Computed values

Within SevenNet-0 (machine-learned potential), W2Si3Ge [Amm2] is found to have a lowest optical phonon frequency at Γ (imaginary shown as negative) of 66.56 cm⁻¹.

Within MACE-MPA-0+D3(BJ) (machine-learned potential), rhombohedral MnBi$_2$Se$_2$Te$_2$ [R-3m] is found to have a lowest optical phonon frequency at Γ (imaginary shown as negative) of 33.72 cm⁻¹.

Within PBEsol, tetragonal ordered AlP$_{0.2}$As$_{0.8}$ [I-4] is found to have a lowest optical phonon frequency at Γ (imaginary shown as negative) of 110.8 cm⁻¹, an ε$_∞$ (isotropic average) of 9.290 and a static refractive index n(0) averaged over directions of 3.048.

Within MACE-MPA-0 (machine-learned potential), Cd₂AsBr [P3m1] is found to have a lowest optical phonon frequency at Γ (imaginary shown as negative) of 39.59 cm⁻¹.

Within MACE-MPA-0 (machine-learned potential), trigonal MnFeTe$_2$ [P-3m1] is found to have a lowest optical phonon frequency at Γ (imaginary shown as negative) of 97.10 cm⁻¹.

hexagonal Ni$_3$Ge$_2$ [P-6m2] was studied in PBEsol, where its lowest optical phonon frequency at Γ (imaginary shown as negative) equals 95.31 cm⁻¹.

YNbO4 [P2/c] was studied in SevenNet-l3i5 (machine-learned potential), where its lowest optical phonon frequency at Γ (imaginary shown as negative) equals 122.8 cm⁻¹.

Within PET-MAD-S 1.6+D3(BJ) (machine-learned potential), MoAsF [R3m] is found to have a lowest optical phonon frequency at Γ (imaginary shown as negative) of 183.5 cm⁻¹.

monoclinic Ni$_3$Sn$_2$Sb$_2$ [C2/m] was studied in PET-OMat-S (machine-learned potential), where its lowest optical phonon frequency at Γ (imaginary shown as negative) equals 87.86 cm⁻¹.

hexagonal ordered In$_{0.5}$Ga$_{0.5}$Se [P6$_3$mc] was studied in PBE+D3(BJ), where its lowest optical phonon frequency at Γ (imaginary shown as negative) equals 18.91 cm⁻¹.

Within PET-MAD-S 1.6 (machine-learned potential), tetragonal ordered Ta$_{0.5}$Nb$_{0.5}$Te$_4$ [P422] is found to have a lowest optical phonon frequency at Γ (imaginary shown as negative) of 61.90 cm⁻¹.

orthorhombic TiWSi$_4$ [F222] was studied in PET-OMat-S (machine-learned potential), where its lowest optical phonon frequency at Γ (imaginary shown as negative) equals 170.5 cm⁻¹.

monoclinic AsPS$_3$ [P2$_1$/c] was studied in PET-OMat-S+D3(BJ) (machine-learned potential), where its lowest optical phonon frequency at Γ (imaginary shown as negative) equals 31.68 cm⁻¹.

orthorhombic Hg$_2$ZnTe$_3$ [Imm2] was studied in PBE, where its lowest optical phonon frequency at Γ (imaginary shown as negative) equals 24.10 cm⁻¹.

Within PET-MAD-S 1.6 (machine-learned potential), monoclinic ZrTiNb$_2$N$_4$ [C2/m] is found to have a lowest optical phonon frequency at Γ (imaginary shown as negative) of 59.25 cm⁻¹.

Within PBEsol, Al2CS [R3m] is found to have a lowest optical phonon frequency at Γ (imaginary shown as negative) of 91.04 cm⁻¹.

Si3C2Ge [Imm2] was studied in MACE-MPA-0 (machine-learned potential), where its lowest optical phonon frequency at Γ (imaginary shown as negative) equals 151.1 cm⁻¹.

Within PBEsol, CdZnNCl [R3m] is found to have a lowest optical phonon frequency at Γ (imaginary shown as negative) of 50.95 cm⁻¹.

Co2PtCu [Pmmm] was studied in PET-OMat-S (machine-learned potential), where its lowest optical phonon frequency at Γ (imaginary shown as negative) equals 105.6 cm⁻¹.

Within PET-MAD-S 1.6 (machine-learned potential), monoclinic InGaAlN$_3$ [Cm] is found to have a lowest optical phonon frequency at Γ (imaginary shown as negative) of 137.8 cm⁻¹.

rhombohedral PbCdTe$_2$ [R-3m] was studied in SevenNet-0 (machine-learned potential), where its lowest optical phonon frequency at Γ (imaginary shown as negative) equals 35.77 cm⁻¹.

monoclinic Bi$_2$Sb$_2$Se$_3$Te$_3$ [Cm] was studied in MACE-MPA-0+D3(BJ) (machine-learned potential), where its lowest optical phonon frequency at Γ (imaginary shown as negative) equals 38.77 cm⁻¹.

tetragonal W$_2$MoSi$_6$ [I4/mmm] was studied in PET-OMat-S (machine-learned potential), where its lowest optical phonon frequency at Γ (imaginary shown as negative) equals 109.2 cm⁻¹.

trigonal CuInSSe [P3m1] was studied in PET-MAD-S 1.6 (machine-learned potential), where its lowest optical phonon frequency at Γ (imaginary shown as negative) equals 37.19 cm⁻¹.

monoclinic NiCu$_6$ [C2/m] was studied in EAM (force field), where its lowest optical phonon frequency at Γ (imaginary shown as negative) equals 104.1 cm⁻¹.

Within SevenNet-l3i5 (machine-learned potential), orthorhombic FeCoB$_2$ [Amm2] is found to have a lowest optical phonon frequency at Γ (imaginary shown as negative) of 204.9 cm⁻¹.

Within PET-OMAD-S (machine-learned potential), monoclinic TaNb$_2$P$_3$ [Cc] is found to have a lowest optical phonon frequency at Γ (imaginary shown as negative) of 114.6 cm⁻¹.

orthorhombic MgNi$_2$AgGe$_2$ [Pmn2$_1$] was studied in PET-OMat-S (machine-learned potential), where its lowest optical phonon frequency at Γ (imaginary shown as negative) equals 60.12 cm⁻¹.

trigonal AgGaSeTe [P3m1] was studied in PET-OMAD-S (machine-learned potential), where its lowest optical phonon frequency at Γ (imaginary shown as negative) equals 58.57 cm⁻¹.

W2MoS3Se3 [Cm] was studied in PET-OMAD-S+D3(BJ) (machine-learned potential), where its lowest optical phonon frequency at Γ (imaginary shown as negative) equals 93.88 cm⁻¹.

Within PBEsol, orthorhombic AgInBi [Imm2] is found to have a lowest optical phonon frequency at Γ (imaginary shown as negative) of 33.96 cm⁻¹.

Sc2TaNbN4 [P-6m2] was studied in PBE, where its lowest optical phonon frequency at Γ (imaginary shown as negative) equals 115.1 cm⁻¹.